First-principles data

a-SiO2 (4.1 OH/nm²), MoOCl4 adsorbed on a full inhibitor layer of ethanol (bound by EtOH + OH* → C2H5O* + H2O; 3.4 per nm²), less one molecule per cell,, lateral cell area: 1.45 nm² by transition-state theory on HSE06-D3(BJ)//r2SCAN+rVV10 (remark: not checked against measurements; one patch of a glass that a learned potential made; the slab has a lower form; with estimated vibrations) -> Arrhenius activation energy of molecular desorption (400 °C) 1.06 eV, log10 of the rate constant of molecular desorption in s⁻¹ (250 °C) 8.0, log10 of the rate constant of molecular desorption in s⁻¹ (400 °C) 10.3, log10 of the rate constant of molecular desorption in s⁻¹ (550 °C) 11.7